First-principles data

formula  system  method  remark  NQCC C_Q for Ga-71 [MHz]
non-crystalline InGaZnO$_{4}$ formed by cooling at 3 kelvin per picosecond  Ga atom (bonded to 5 O; 3.67 Å from the defect) at interstitial H (charge +1; as a hydroxyl; nearest metals Ga at 2.3 Å, Ga at 2.7 Å, In at 2.8 Å, Zn at 2.9 Å and In at 3.0 Å)  LAK on r2SCAN geometries  such values missed their lab check; a learned potential made the glass; includes a lasting rearrangement of the glass  14.4
amorphous Ga2O3  Ga atom (bonded to 5 O at 1.88 to 2.01 Å) (the 2nd highest in coupling of 3 such), defect-free, quenched sample 3  r2SCAN with semicore states  such values missed their lab check; a learned potential made the glass  17.2